crystal & system & functional & remark & relaxation volume of the defect with charge +1, electron chemical potential at the VBM [Å^3] & trace of the relaxation volume tensor for q = +1, E$_F$ at the CBM [Å^3] & change in formation energy per unit tensile biaxial strain in the (001) plane for charge state +1 with the Fermi level at the valence band maximum [meV/%] & rate of change of the formation energy with uniaxial-stress tensile strain along [100], q = +1, Fermi energy at the valence band edge, lowest value over orientations [meV/%] & upper limit over orientations of the formation energy vs. tensile strain slope, uniaxial stress along [100], charge +1, Fermi energy at the valence band edge [meV/%] \\
\hline
low quartz (silica) & Al–C complex (Al$_{Si}$–C$_{O}$), most stable geometry for each charge state & DD-r²SCAN & depends on the cell's size; not checked against measurements & 1.2 & 21.8 & -65 & -110 & 72 \\